Simulation summary

Within r2SCAN, Nb_Si in β-SiC is found to have a QTAIM charge of the Nb atom with the defect in the +1 charge state of 2.00 e.